Computed values

HISS gives a (11$\bar{2}$0) slab of AgMnSe$_2$ in #160 (7.3 Å film) (remark: not the ground state; doubtful: this k-mesh is coarse for a metal) an ionization potential of 5.65 eV.
HISS gives the (100) surface of TaPd3 in Pmmn (6.8 Å film) a calculated band gap of 0.00 eV.